Calculated properties

SrCu2Te2 (I4/mmm), +2.4% uniaxial strain along [100] by GGA-PBEsol (remark: without LO-TO splitting) -> highest optical phonon frequency at Γ 143 cm⁻¹
magnesium cadmium zinc selenide (MgCdZnSe₃) (R3m, #160), keeping the MgCdZnS₃ lattice by SevenNet-l3i5+D3(BJ) (machine-learned potential) (remark: without LO-TO splitting) -> highest optical phonon frequency at Γ 354 cm⁻¹